DFT results

Calculations on a neutral Al antisite on the Ga site (next to 1 Al, 8 Ga and 3 Y) in YGa4Al in Pmma (48-atom supercell) with LDA yield a density of states within about 0.4 eV of the Fermi level of 0.365 states/eV per atom.
Calculations on a Bi-on-Ca substitution in orthorhombic CaVO3 (1 in every 8 substituted) with GAM yield a density of states within about 0.4 eV of the Fermi level of 0.441 states/eV per atom, a spin polarisation near the Fermi level of 92.75 % and a largest spin moment on one atom of 1.195 μB.
With HSE06, we obtain for Ru4IrNiAl6 in P4mm a density of states within about 0.4 eV of the Fermi level of 0.381 states/eV per atom.
With r2SCAN+rVV10, we obtain for Sb substituting for Si in Nb2MnSi2 in P4/mbm (1 in 12) (remark: not the ground state) a density of states within about 0.4 eV of the Fermi level of 0.448 states/eV per atom, a spin polarisation near the Fermi level of 28.68 %, a net spin moment of the cell of 18.84 μB and a largest spin moment on one atom of 3.522 μB.
Calculations on MgPd2Ga in P4/mmm with HSE06 yield a density of states within about 0.4 eV of the Fermi level of 0.305 states/eV per atom.
Calculations on a Se-on-P substitution in CuPS in Pnma (1 in every 8 substituted) with HSE06 yield a density of states within about 0.4 eV of the Fermi level of 0.068 states/eV per atom.
Calculations on a neutral Ir antisite on the vanadium site in VWIr2 in P4/mmm (32-atom supercell) with r2SCAN yield a density of states within about 0.4 eV of the Fermi level of 0.659 states/eV per atom.
Calculations on Sr2Zn5Sn3 in Cmm2 with BEEF-vdW yield a density of states within about 0.4 eV of the Fermi level of 0.288 states/eV per atom.
With BEEF-vdW, we obtain for a neutral Ni-on-Cr antisite in CrNi9Cu2 in P4/mmm (48-atom cell) a density of states within about 0.4 eV of the Fermi level of 1.394 states/eV per atom, a spin polarisation near the Fermi level of -26.97 % and a largest spin moment on one atom of 1.782 μB.
With HSE06, we obtain for the neutral Hf vacancy (site 3 of 3) in Hf6VC7 in C2/m (42-atom supercell) (remark: doubtful: the average over energy may be far from the value at the Fermi level itself, and can even change the other way) a density of states within about 0.4 eV of the Fermi level of 0.154 states/eV per atom.
With r2SCAN, we obtain for a Ta-on-W substitution (site 1 of 2) in MgW4Ir5 in P4/mmm (1 in every 16 substituted) (remark: doubtful) a density of states within about 0.4 eV of the Fermi level of 0.547 states/eV per atom.
With HISS, we obtain for Hf3TiNi2Si4 in Amm2 a density of states within about 0.4 eV of the Fermi level of 0.273 states/eV per atom and an energy of mixing from Ti2NiSi2 and Hf2NiSi2 in the P4/mbm structure of 3.805 meV/atom.